amorphous In-Zn oxide (In:Zn = 5:1), O atom (bonded to 4 In; 3.38 Å from the defect) (the higher in coupling of 2 such) at interstitial H (charge +1; as a hydroxyl; nearest metals Zn at 2.4 Å, In at 2.6 Å, In at 2.7 Å, In at 3.0 Å and In at 3.1 Å)
functional: r2SCAN
remark: such values missed their lab check; a learned potential made the glass; the sign means little, as η is near 1
¹⁷O C_Q: 1.74 MHz
η$_{Q}$: 0.99